DFT results

crystal & space group & method & remark & energy at which direct absorption first reaches 1 per micrometre [eV] & calculated optical absorption onset relative to E_g [eV] & energy at which direct absorption first reaches 10 per micrometre [eV] & absorption coefficient at 589 nm from direct transitions [per μm] & ideal solar cell efficiency η (thickness L = 0.5 μm, direct absorption) [%] \\
\hline
C11H11CuNO7 & P-1 & r2SCAN+rVV10 shifted to the HSE06 gap & - & 3.55 & 0.18 & 4.26 & 0.00 & 0.9 \\
Cs3Na3CdCl8 & R-3m & r2SCAN+rVV10 shifted to the HSE06 gap & - & 5.51 & 0.15 & 6.37 & 0.00 & 0.0 \\
C6H18F4O2P2Si & P21/c & r2SCAN+rVV10 shifted to the HSE06 gap & - & 8.52 & 0.37 & 8.94 & 0.00 & 0.0 \\
GeSi3O8 & P3221 & r2SCAN shifted to the HSE06 gap & - & 7.62 & 0.65 & 8.28 & 0.00 & 0.0 \\
SrBeGeO4 & I-4 & r2SCAN shifted to the HSE06 gap & - & 6.30 & 0.11 & 7.01 & 0.00 & 0.0 \\
OsO4 & C2/c & r2SCAN+rVV10 shifted to the HSE06 gap & - & 4.70 & 0.08 & 4.78 & 0.00 & 0.0 \\
SrAg2MgF6 & P21/c & r2SCAN shifted to the HSE06 gap & - & 4.99 & 0.82 & 6.99 & 0.00 & 0.0 \\
Ba(NH3)(BH4)2 & Pnma & r2SCAN shifted to the HSE06 gap & - & 7.33 & 0.05 & 7.64 & 0.00 & 0.0 \\
Li3CoH6 & C2/m & r2SCAN shifted to the HSE06 gap & - & 5.21 & 0.70 & 5.61 & 0.00 & 0.0 \\
Na2(SH)I & P21/m & r2SCAN shifted to the HSE06 gap & - & 4.56 & 0.03 & 5.48 & 0.00 & 0.0 \\
TlAg(BF4)2 & R-3 & r2SCAN shifted to the HSE06 gap & - & 6.68 & 0.85 & 7.81 & 0.00 & 0.0 \\
LaTeO4Cl & C2/m & r2SCAN shifted to the HSE06 gap & - & 3.88 & 0.14 & 4.64 & 0.00 & 0.2 \\
C9H15F3O3 & P63 & r2SCAN+rVV10 shifted to the HSE06 gap & - & 6.91 & 0.45 & 8.60 & 0.00 & 0.0 \\
Rb2PrHoO4 & P2/m & r2SCAN shifted to the HSE06 gap & 4f levels left out & 4.90 & 0.20 & 5.39 & 0.00 & 0.0 \\
KNa2SbF6 & R3 & r2SCAN shifted to the HSE06 gap & - & 5.99 & 0.06 & 6.16 & 0.00 & 0.0 \\
KSmIn2I6 & R3 & r2SCAN+rVV10 shifted to the HSE06 gap & 4f levels left out & 3.18 & 0.10 & 3.38 & 0.00 & 2.8 \\
Mg2TaVO6 & P21/m & r2SCAN+U shifted to the HSE06 gap & - & 3.06 & 0.18 & 4.14 & 0.00 & 2.5 \\
SnO(SeO3) & Ima2 & r2SCAN shifted to the HSE06 gap & - & 5.06 & 1.32 & 5.35 & 0.00 & 0.0 \\
Tl2ThI4Br2 & C2/m & r2SCAN shifted to the HSE06 gap + SOC & - & 3.43 & 0.24 & 3.81 & 0.00 & 1.5 \\
C22H13IO2 & P-1 & r2SCAN+rVV10 shifted to the HSE06 gap & - & 3.57 & 0.04 & 3.64 & 0.00 & 1.0 \\
SrCu2(BO3)2 & I-42m & r2SCAN shifted to the HSE06 gap & - & 3.98 & 0.13 & 3.99 & 0.00 & 0.0 \\
Cs5Rb3Br8 & R-3m & r2SCAN+rVV10 shifted to the HSE06 gap & - & 5.54 & 0.04 & 6.23 & 0.00 & 0.0 \\
Ba2HgO2At2 & C2/m & r2SCAN shifted to the HSE06 gap + SOC & - & 3.13 & 0.29 & 3.80 & 0.00 & 2.9 \\
YBiO2F2 & P-4m2 & r2SCAN shifted to the HSE06 gap & - & 4.42 & 1.19 & 5.07 & 0.00 & 0.0 \\
C15H16N2O6 & P21 & r2SCAN+rVV10 shifted to the HSE06 gap & - & 4.72 & 0.07 & 5.86 & 0.00 & 0.0 \\
C30H30Dy2N2O16 & P-1 & r2SCAN+rVV10 shifted to the HSE06 gap & 4f levels left out & 4.43 & 0.02 & 4.81 & 0.00 & 0.0 \\
C8H20Br4N2Pb & P21/c & r2SCAN+rVV10 shifted to the HSE06 gap & - & 3.24 & 0.00 & 3.99 & 0.00 & 2.6 \\
BaNd2PdO5 & P4/mbm & r2SCAN shifted to the HSE06 gap & 4f levels left out & 4.17 & 0.07 & 4.34 & 0.00 & 0.0 \\
NaPbScF6 & P-31c & r2SCAN shifted to the HSE06 gap & - & 6.70 & 0.03 & 7.08 & 0.00 & 0.0 \\
Th2O(AsO3)(AsO4) & Cm & r2SCAN shifted to the HSE06 gap & - & 4.89 & 0.17 & 4.98 & 0.00 & 0.0 \\
K2Pb(CO3)2 & R-3m & r2SCAN shifted to the HSE06 gap + SOC & - & 4.54 & 0.23 & 4.61 & 0.00 & 0.0 \\
K2Co(OH)6 & R-3 & r2SCAN+U shifted to the HSE06 gap & - & 3.74 & 0.24 & 3.86 & 0.00 & 0.6 \\